First-principles data

Calculations on AlGaCo4La2 (P-3m1) with r2SCAN yield a magnetisation of 0.45 T and a spin polarisation at Fermi level of -30 %.

With r2SCAN+U shifted to the HSE06 gap, we obtain for Sr7Mn4O15 (P21/c) an onset of direct absorption at 1 per μm of 3.90 eV, a calculated onset above band gap of 0.05 eV, an onset of direct absorption at 10 per μm of 4.09 eV, a direct absorption at 589 nm of 0.00 per μm and an efficiency of an ideal solar cell 0.5 μm thick by direct absorption of 0.1 %.

With HSE06, we obtain for C22H32CuF2N4O6 (P-1) a calculated least direct gap of 4.33 eV.

Calculations on GaPd2Mg2 (C2/c) with r2SCAN yield a states at the Fermi level per eV per atom of its element (Pd 4d) of 0.16, a states at the Fermi level per eV per atom of its element (Ga 4s) of 0.067 and a states at the Fermi level per eV per atom of its element (Ga 4p) of 0.64.

With r2SCAN, we obtain for In5Ir2La (Immm) a colour CIELAB (L*) of 77, a colour CIELAB (a*) of -1, a colour CIELAB (b*) of 4 and a colour CIELAB (C*) of 4.

With r2SCAN with spin–orbit coupling, we obtain for Li2YScPd2Sn2 (P-4m2) a valence spin splitting of 7 meV, a conduction spin splitting of 0.00 meV and a conduction spin splitting coefficient α of 0.17 eV Å.

Calculations on YZrRu6B4 (Pmmm) with r2SCAN yield a mean Bader charge (Y) of 1.68 e, a mean Bader charge (Zr) of 1.64 e, a mean Bader charge (Ru) of -0.37 e and a mean Bader charge (B) of -0.28 e.

Calculations on RbLiDy2O4 (Cmcm) with r2SCAN yield a nearest neighbours (Li–O) of 1.92 Å, a nearest neighbours (Dy–O) of 2.24 Å and a nearest neighbours (Rb–O) of 2.91 Å.